[DFT-PBEsol] monoclinic Ag3Al5 intermetallic [Cm], (010) face, 5.8 Å slab: electronic density of states near the Fermi level (within about 0.2 eV) = 0.366 states/eV per atom
[DFT-r2SCAN] rhombohedral CuAl4 intermetallic [R-3m], (10-11) face, 12.1 Å slab: electronic density of states near the Fermi level (within about 0.2 eV) = 0.323 states/eV per atom
[HSE03] tetragonal FePtCu2 intermetallic [I-4m2]: electronic density of states near the Fermi level (within about 0.2 eV) = 0.230 states/eV per atom, electron spin polarization in an energy window around EF = -10.76 %, largest on-site spin moment = 3.485 μB
[DFT-PBEsol] trigonal Ru3Ir2Ni intermetallic [P3m1], (11-20) face, 6.7 Å slab: electronic density of states near the Fermi level (within about 0.2 eV) = 1.504 states/eV per atom
[DFT (LDA)] Y2Mo2Ge2C, (100) film, ~9 Å thick, indexed on the ordered crystal's axes, outermost Mo replaced by Cr: electronic density of states near the Fermi level (within about 0.2 eV) = 0.698 states/eV per atom, electron spin polarization in an energy window around EF = 15.70 %, largest on-site spin moment = 2.492 μB
[DFT-HSE06] monoclinic MgCu5 intermetallic [C2/m]: electronic density of states near the Fermi level (within about 0.2 eV) = 0.245 states/eV per atom
[DFT-HSE06] orthorhombic RhCu5 intermetallic [Cmmm], (100) face, 7.3 Å slab (remark: doubtful): electronic density of states near the Fermi level (within about 0.2 eV) = 0.260 states/eV per atom
[DFT (LDA)] tetragonal tantalum tungsten carbide Ta2WC3 [I4/mmm]: electronic density of states near the Fermi level (within about 0.2 eV) = 0.378 states/eV per atom
[HISS] orthorhombic Rh6NiAl5 intermetallic [Cmmm], (010) face, 6.3 Å slab: electronic density of states near the Fermi level (within about 0.2 eV) = 0.218 states/eV per atom, electron spin polarization in an energy window around EF = 15.00 %, largest on-site spin moment = 1.345 μB
[AM05] orthorhombic Zr2InAl intermetallic [Pmmm]: electronic density of states near the Fermi level (within about 0.2 eV) = 0.744 states/eV per atom, average vF = 4.001 10⁵ m/s, GH = 53.57 GPa, polycrystalline Young's modulus (Hill) = 137.7 GPa, Poisson's ratio (Voigt–Reuss–Hill average) = 0.285, polycrystalline P-wave velocity = 5.164 km s⁻¹
[DFT-r2SCAN] tetragonal HfPt8 intermetallic [I4/mmm], (100) face, 8.4 Å slab (remark: doubtful): electronic density of states near the Fermi level (within about 0.2 eV) = 1.099 states/eV per atom
[TM] ZrSnSe4 [Pmn21], sheet, 2 layers: electronic density of states near the Fermi level (within about 0.2 eV) = 0.224 states/eV per atom
[r²SCAN+rVV10] 1T-titanium ditelluride [P-3m1]: electronic density of states near the Fermi level (within about 0.2 eV) = 0.426 states/eV per atom, average vF = 4.058 10⁵ m/s
[HISS] orthorhombic La2Rh2Au intermetallic [Cmmm], (110) face, 7.6 Å slab: electronic density of states near the Fermi level (within about 0.2 eV) = 0.469 states/eV per atom
[DFT-PBEsol] orthorhombic CaRhSn2 intermetallic [Cmcm], (001) face, 14.9 Å slab (remark: doubtful): electronic density of states near the Fermi level (within about 0.2 eV) = 0.451 states/eV per atom
[BEEF-vdW] orthorhombic AgCuAu2Sn2 intermetallic [Cmme], (110) face, 10.6 Å slab: electronic density of states near the Fermi level (within about 0.2 eV) = 0.374 states/eV per atom
[DFT-r2SCAN] orthorhombic titanium tantalum nickel silicide TiTaNi2Si2 [Amm2], (010) face, 7.9 Å slab: electronic density of states near the Fermi level (within about 0.2 eV) = 0.691 states/eV per atom
[DFT-HSE06] cubic Zr4CuSe4S4 [F-43m], (001) face, 15.6 Å slab: electronic density of states near the Fermi level (within about 0.2 eV) = 0.206 states/eV per atom
[DFT-HSE06] tetragonal vanadium nitride V8N [P42/mnm], (100) face, 8.6 Å slab: electronic density of states near the Fermi level (within about 0.2 eV) = 0.606 states/eV per atom
[r²SCAN+SOC] tetragonal Zr4GeSi [P4/mcc], (101) face, 8.3 Å slab: electronic density of states near the Fermi level (within about 0.2 eV) = 0.751 states/eV per atom
[r²SCAN+rVV10] Cr8Co [I4/mmm], (110) surface, 11.9 Å film (remark: doubtful): electronic density of states near the Fermi level (within about 0.2 eV) = 0.848 states/eV per atom, electron spin polarization in an energy window around EF = 24.30 %, largest on-site spin moment = 2.628 μB
[BEEF-vdW] FePtNi2 [I4/mmm]: electronic density of states near the Fermi level (within about 0.2 eV) = 1.018 states/eV per atom, average vF = 2.400 10⁵ m/s, electron spin polarization in an energy window around EF = -66.65 %, largest on-site spin moment = 2.928 μB
[DFT (LDA)] tetragonal Rb2OsCl4Br2 [I4/mmm], (100) face, 10.7 Å slab: electronic density of states near the Fermi level (within about 0.2 eV) = 0.692 states/eV per atom, electron spin polarization in an energy window around EF = -98.78 %, largest on-site spin moment = 1.301 μB
[DFT-r2SCAN] BaCo2Ge2 [I4/mmm], (100) surface, 4.0 Å film: electronic density of states near the Fermi level (within about 0.2 eV) = 0.566 states/eV per atom, largest on-site spin moment = 1.185 μB